Simulation summary

Crystal & Symmetry & Theory & Atomic volume [Å3/atom] \\
\hline
MoO$_8$SrTl$_2$W & R3m, #160 & DFT (PBEsol) & 17.2 \\